{"formula": "gas-phase dissociation YMe3⁻ → YMe2 + CH3⁻", "xc": "ωB97M-V//ωB97X-D3(BJ)", "remark": "not checked against measurements", "E_diss at 0 K [eV]": 3.47}
{"formula": "gas-phase dissociation LaCl2(NHMe)⁻ → LaCl2 + NHMe⁻", "xc": "ωB97M-V//ωB97X-D3(BJ)", "remark": "not checked against measurements", "E_diss at 0 K [eV]": 4.43}
{"formula": "the gas-phase dissociation SnHEt2⁺ → SnEt2⁺ + H", "xc": "ωB97M-V//ωB97X-D3(BJ)", "remark": "not checked against measurements", "E_diss at 0 K [eV]": 2.87}
{"formula": "gas-phase dissociation nPr⁻ → CH3CH2CH⁻ + H", "case": "parent molecule: propyl radical", "xc": "ωB97M-V//ωB97X-D3(BJ)", "remark": "not checked against measurements; the ion is at best metastable", "E_diss at 0 K [eV]": 4.00}
{"formula": "TaCl2Br2⁺ → Br⁺ + TaCl2Br in the gas phase", "xc": "ωB97M-V//ωB97X-D3(BJ)", "remark": "not checked against measurements; a ground state's spin is unsure", "E_diss at 0 K [eV]": 8.25}
{"formula": "gas-phase dissociation ZrCl2(OiPr)⁻ → ZrCl(OiPr) + Cl⁻", "xc": "ωB97M-V//ωB97X-D3(BJ)", "remark": "not checked against measurements; a ground state's spin is unsure", "E_diss at 0 K [eV]": 2.79}
{"formula": "the gas-phase dissociation AsO2(OH)⁺ → AsO2⁺ + OH", "xc": "ωB97M-V//ωB97X-D3(BJ)", "remark": "not checked against measurements", "E_diss at 0 K [eV]": 2.11}
{"formula": "Mo(SiH3)F5⁻(g) → Mo(SiH3)F4(g) + F⁻(g)", "xc": "ωB97M-V//ωB97X-D3(BJ)", "remark": "not checked against measurements", "E_diss at 0 K [eV]": 3.78}